Calculated properties

MgMo2O4 [Fd-3m, No. 227] | r²SCAN | density 5.73 g/cm³ | energy above competing phases 185 meV/atom | cohesive energy 5.55 eV/atom
AlNbO6Pt [P312, No. 149] | r²SCAN | density 7.38 g/cm³ | energy above competing phases 129 meV/atom | cohesive energy 5.78 eV/atom
AuGaHfS4 [Imma, No. 74] | r²SCAN+rVV10 | density 6.54 g/cm³ | cohesive energy 4.54 eV/atom | states at Fermi level 0.372 per eV per atom
Cs4Cu5Al3F24 [C2/m] | r²SCAN+U | density 4.42 g/cm³